{"formula": "NaPrSe2O8", "sg": "P-1", "case": "zirconium substituting for praseodymium", "xc": "r²SCAN with HSE06 band edges", "zero-phonon line for hole capture in charge state -1 [eV]": 2.92, "lattice reorganization energy λ (h⁺ capture, initial q = -1) [eV]": 1.45, "⟨ħω⟩ (h⁺ capture, initial q = -1) [meV]": 50, "lower-bound estimate of the Huang–Rhys parameter S for hole trapping in charge state -1": 29.2, "classical nonradiative hole-trapping barrier (defect charge -1 before capture) [eV]": 0.38, "peak emission energy E_em for hole capture at charge -1 (if radiative) [eV]": 1.48}